compound	case	functional	remark	E(adsorbed products) − E(separated reactants) [eV]	overall reaction energy, separated reactants to separated products [eV]	by-product desorption energy [eV]
α-cristobalite SiO2(101) with 4.9 NH2 per nm²	reaction N-H* + Hf(MeCp)2Me(OMe) → N-Hf(MeCp)2(OMe)* + CH4 (Hf(MeCp)2Me(OMe) = methoxo(methyl)bis(methylcyclopentadienyl)hafnium), 1.63 nm² cell	ωB97M-V//r2SCAN+rVV10	not checked against measurements; the slab has a lower form; the surface is metastable, as it has a lower form	-1.91	-1.65	0.26